First-principles data

Calculations on Mg at the fcc Ir Σ7 (321)[-111] symmetric tilt GB (solute on the Ir site 2.0 Å away from the interface plane, boundary area of 0.83 nm² per solute atom) with r2SCAN (remark: this method missed its lab check) yield a ΔE_seg (bulk Ir substitutional reference, negative = exothermic segregation) of -0.17 eV.